KSnAs in P63mc (-2% biaxial strain in the (10-10) plane) was studied in PET-MAD-S 1.6 (machine-learned potential), where its energy relative to the unstrained cell equals 4.280 meV/atom and its mean in-plane stress, positive in tension equals -1.078 GPa.
Within GGA-PBEsol, CdO3Zn2 in P3m1, #156 (+2.25% biaxial strain in the (10-10) plane) is found to have an energy relative to the unstrained cell of 6.105 meV/atom and a mean in-plane stress, positive in tension of 3.612 GPa.
tetragonal zircon BiVO4 in I41/amd (+1.5% uniaxial strain along [001]) was studied in GGA-PBEsol, where its energy relative to the unstrained cell equals 2.056 meV/atom and its uniaxial stress, positive in tension equals 3.113 GPa.
Within r²SCAN, Ag12CuIn3 in P4/mmm, #123 (+1.2% uniaxial strain along [110]) (remark: doubtful) is found to have an energy relative to the unstrained cell of 0.876 meV/atom.
Within PET-OMat-S+D3(BJ) (machine-learned potential), C7H6ClNO4S in P-1, #2 (-0.5% uniaxial strain along [001]) is found to have an energy relative to the unstrained cell of -0.006 meV/atom and a uniaxial stress, positive in tension of -0.036 GPa.
Ti2W5 in C2/m, #12 (+1.6% uniaxial strain along [010]) was studied in EAM (force field), where its energy relative to the unstrained cell equals 3.600 meV/atom and its uniaxial stress, positive in tension equals 4.394 GPa.
Within PET-OMAD-S (machine-learned potential), Ag9Cu in P4/m, #83 (-1.5% biaxial strain in the (100) plane) is found to have an energy relative to the unstrained cell of 3.231 meV/atom and a mean in-plane stress, positive in tension of -2.112 GPa.
Within MACE-MPA-0 (machine-learned potential), Al4As4Ga3N3 in Imm2, #44 (+4.5% shear strain between [010] and [001]) (remark: doubtful: it relaxed to a cell whose proportions differ from the given one's by over 8%) is found to have an energy relative to the unstrained cell of 4.579 meV/atom and a shear stress of 1.891 GPa.
Cl6InK4Tl in C2/m, #12 (+1.5% biaxial strain in the (010) plane) was studied in PET-OMAD-S (machine-learned potential), where its energy relative to the unstrained cell equals 1.353 meV/atom and its mean in-plane stress, positive in tension equals 0.461 GPa.
Within SevenNet-l3i5+D3(BJ) (machine-learned potential), weberite-type CrF7Na2Ni (-1.5% biaxial strain in the (001) plane, other dimensions held) is found to have an energy relative to the unstrained cell of 3.243 meV/atom and a mean in-plane stress, positive in tension of -2.853 GPa.
ordered Cu2GeTe0.5S0.5Se2 in Cm, #8 (-2% biaxial strain in the (010) plane) was studied in GGA-PBEsol, where its energy relative to the unstrained cell equals 6.881 meV/atom and its mean in-plane stress, positive in tension equals -2.507 GPa.
Mn3Sn2 in Pnma, #62 (-2.25% biaxial strain in the (001) plane) was studied in HSE (remark: doubtful), where its energy relative to the unstrained cell equals 7.734 meV/atom and its mean in-plane stress, positive in tension equals -2.774 GPa.
TaNbAs2 in Imm2 (+1.2% biaxial strain in the (001) plane) was studied in PET-OMat-S (machine-learned potential), where its energy relative to the unstrained cell equals 4.838 meV/atom and its mean in-plane stress, positive in tension equals 3.607 GPa.
HfO6ScTa in P-31c, #163 (-0.75% biaxial strain in the (0001) plane) was studied in GGA-PBEsol, where its energy relative to the unstrained cell equals 1.750 meV/atom and its mean in-plane stress, positive in tension equals -2.973 GPa.
CuN2P in I-42d, #122 (-0.8% biaxial strain in the (100) plane) was studied in PET-OMat-S (machine-learned potential), where its energy relative to the unstrained cell equals 1.206 meV/atom and its mean in-plane stress, positive in tension equals -2.477 GPa.
Within SevenNet-0 (machine-learned potential), a two-dimensional crystal of bismuth(III) oxyiodide (BiOI) (+1.5% biaxial strain in its plane) is found to have an energy relative to the unstrained cell of 3.661 meV/atom and a mean in-plane stress, positive in tension of 1.406 N/m.
Within r²SCAN, Ag9InSn2 in P-6m2 (+3% biaxial strain in the (0001) plane) (remark: doubtful) is found to have an energy relative to the unstrained cell of 13.38 meV/atom.
ordered Sn0.4Ge0.6Se in Immm, #71 (-3% biaxial strain in the (001) plane) was studied in r²SCAN, where its energy relative to the unstrained cell equals 17.87 meV/atom and its mean in-plane stress, positive in tension equals -3.930 GPa.
CoPt4 in I4/mmm (-1.6% biaxial strain in the (001) plane) was studied in EAM (force field), where its energy relative to the unstrained cell equals 5.295 meV/atom and its mean in-plane stress, positive in tension equals -3.745 GPa.
Ruddlesden–Popper O7Sr3Ti2 (+0.75% biaxial strain in the (100) plane) was studied in GGA-PBEsol, where its energy relative to the unstrained cell equals 1.256 meV/atom and its mean in-plane stress, positive in tension equals 2.322 GPa.
Ruddlesden-Popper Ba4S10Zr3 in I4/mmm, #139 (-3% uniaxial strain along [110]) was studied in CHGNet 0.3.0 (machine-learned potential), where its energy relative to the unstrained cell equals 3.263 meV/atom and its uniaxial stress, positive in tension equals -1.181 GPa.
Within PET-MAD-S 1.6 (machine-learned potential), C9Si2Sn in P-4m2, #115 (+3.6% uniaxial strain along [110], other dimensions held) is found to have an energy relative to the unstrained cell of 15.66 meV/atom and a uniaxial stress, positive in tension of 16.11 GPa.
Within SevenNet-0 (machine-learned potential), Mn3AsCl2Br in Pm (-1.5% biaxial strain in the (010) plane, other dimensions held) is found to have an energy relative to the unstrained cell of 1.679 meV/atom and a mean in-plane stress, positive in tension of -0.604 GPa.
ordered LaTa0.5Nb0.5O4 in C2, #5 (-1.6% biaxial strain in the (100) plane) was studied in SevenNet-l3i5 (machine-learned potential), where its energy relative to the unstrained cell equals 3.714 meV/atom and its mean in-plane stress, positive in tension equals -2.761 GPa.